Simulation summary

Zr2Ir5Si3 [Cmc21] | r2SCAN | NN Ir–Si separation: 2.30 Å | NN Zr–Si separation: 2.66 Å | NN Zr–Ir separation: 2.77 Å
NiAs-type CrTe | r2SCAN | NN Cr–Te separation: 2.88 Å
Au2In [Cmc21] | r2SCAN | NN Au–In separation: 2.78 Å
SrPt2O4 [P-1] | r2SCAN | NN Pt–O separation: 1.97 Å | NN Sr–O separation: 2.49 Å
RuRhGa2 [P4/mmm] | r2SCAN | NN Rh–Ga separation: 2.59 Å | NN Ru–Ga separation: 2.59 Å
Rb2CuBr7 [I4/mmm] | r2SCAN+rVV10 | NN Cu–Br separation: 2.34 Å | distance between nearest bromine atoms: 2.54 Å | NN Rb–Br separation: 3.87 Å
Ag2Te [P4/nmm] | r2SCAN | NN Ag–Te separation: 2.91 Å | distance between nearest silver atoms: 2.96 Å
MoRuSi [Pnma] | r2SCAN | NN Ru–Si separation: 2.35 Å | NN Mo–Si separation: 2.62 Å
ScNi4Ag [F-43m] | r2SCAN | distance between nearest nickel atoms: 2.39 Å | NN Ni–Ag separation: 2.81 Å | NN Sc–Ni separation: 2.81 Å
Gd6NiSi2S14 [P3] | r2SCAN | NN Si–S separation: 2.09 Å | NN Ni–S separation: 2.50 Å | NN Gd–S separation: 2.73 Å
Sc6GeSb2Te3 [C2/m] | r2SCAN | NN Sc–Ge separation: 2.69 Å | NN Sc–Sb separation: 2.88 Å | NN Sc–Te separation: 2.93 Å
V12MnSn3 [Pmmm] | r2SCAN | distance between nearest vanadium atoms: 2.23 Å | NN V–Mn separation: 2.60 Å | NN V–Sn separation: 2.72 Å